Computed values

KFeMo2O8 in P-3, neutral Fe-on-Mo antisite, 36-atom cell by DFT-HSE06 → mean outward relaxation of the nearest neighbours around the defect -0.124 angstrom, maximum displacement of a host atom from its unrelaxed position 0.231 angstrom
In2Al3Sb5 in I-4m2, neutral In vacancy, 30-atom cell by DFT-r2SCAN → mean outward relaxation of the nearest neighbours around the defect -0.300 angstrom, maximum displacement of a host atom from its unrelaxed position 0.318 angstrom
PbCdSn2Te4 in P2/m, neutral Sn vacancy (site 1 of 2), 32-atom cell by DFT-r2SCAN → mean outward relaxation of the nearest neighbours around the defect 0.098 angstrom, maximum displacement of a host atom from its unrelaxed position 0.222 angstrom
MgYSn₂ in P4/mmm, neutral Sn-on-Y antisite defect, simulation box of 32 atoms by DFT-r2SCAN → mean outward relaxation of the nearest neighbours around the defect -0.043 angstrom, maximum displacement of a host atom from its unrelaxed position 0.088 angstrom